Crystal; Symmetry; Case; experiment; Functional; Remark; Result
Ca₂FeCo₃Si₄; #21; -; -; PET-OMat-S (machine-learned potential); -; bulk modulus 108 GPa
Zr₂Ge; #140; -; -; r²SCAN; -; "lattice constant a 6.674 Å; lattice constant c 5.398 Å; density 7.046 g/cm³; mean distance to the nearest neighbour 2.806 Å; mean distance from Ge to its 10 nearest neighbours 2.828 Å"
Mg6AlIn; P4/mmm; -; -; OFR2; -; volume 21.0 Å³ per atom
Ga4AlN2P3; R3m; -; -; PET-MAD-S 1.6 (machine-learned potential); -; volume 16.5 Å³ per atom
LiNbOsGe; F-43m; -; -; MACE-MPA-0+D3(BJ) (machine-learned potential); -; volume 14.0 Å³ per atom
TlBiTe₂; #160; -; -; RPA@r2SCAN; -; formation energy -0.31 eV per atom
WFe₂Ni; #123; external pressure of 2.5 GPa; -; SOGGA; -; calculated band gap 0.00 eV
Fr₆H₂Br₃Cl; #8; -; -; r²SCAN; doubtful; hole mass (harmonic mean over directions) 7.620 m_e
ZrRuAuZn; #47; -; -; rev-vdW-DF2; -; "density of states within about 0.2 eV of the Fermi level 0.558 states/eV per atom; mean Fermi velocity 4.230 10⁵ m/s"
ScAl₄P₅; #82; -; -; r2SCAN+SOC; doubtful; electron effective mass 0.61 electron masses
Mg3PtAl3Ge2; P-62m; -; -; PET-OMAD-S (machine-learned potential); -; formation energy -0.47 eV per atom
CdZnSSe; Pm; -; -; r²SCAN; -; volume 23.9 Å³ per atom
AgScMnCl₆; #149; in the KScMnCl₆ lattice; -; LDA; -; magnetic moment 0.56 μB per atom
VAl2F4; I4/mmm; -; -; HSE06; -; volume 17.7 Å³ per atom
zinc blende CdSe; -; [111] axis strained uniaxially by -2.4%; "unstrained CdSe (zinc blende, F-43m): density 5.66 g/cm³; unstrained CdSe (β (cubic), F-43m): a = 6.05 Å"; r²SCAN; -; "lattice constant a 6.121 Å; density 5.548 g/cm³; mean distance to the nearest neighbour 2.643 Å; shortest distance from Se to its first shell of neighbours 2.643 Å; longest distance from Se to its first shell of neighbours 2.653 Å; mean transverse strain 0.754 %"
In₄NP₂As; #156; -; -; HSE06; -; bulk modulus 73 GPa
GaAl₃; #12; -; -; PBEsol; -; "electron-phonon coupling constant λ 0.576; electrons' mean free path at 300 K 13.79 nm"
RbKHgO₂; #107; -; -; LDA; doubtful: it includes the strain energy of another functional's geometry; formation energy -1.25 eV per atom
Hf₆Nb₂CrIn₃; #65; -; -; r²SCAN; -; volume 20.3 Å³ per atom
ZrRu2Si; Fm-3m; on the lattice of TiRu2Si; -; HSE06; -; calculated smallest direct gap 1.212 eV
Ba₃Mg₂As₄; #12; -; -; SOGGA; -; "shear modulus (Hill average) 27.59 GPa; Young's modulus (Hill average) 68.48 GPa; Poisson's ratio (Hill average) 0.241; longitudinal speed of sound in a polycrystal 4.045 km/s; transverse speed of sound in a polycrystal 2.363 km/s; elastic Debye temperature 255.8 K"
HgSnS₂; #123; -; -; vdW-DF2; -; formation energy -0.27 eV per atom
CuAgGa2Br8; C2; at 4.5 GPa; -; PBEsol; without LO-TO splitting; highest zone-center phonon 284 cm⁻¹
Nb₂VRh; #123; under biaxial strain of +4.5% in the (001) plane, other dimensions fixed; -; PBEsol; -; lowest optical phonon at the zone centre (negative if imaginary) 105.5 cm⁻¹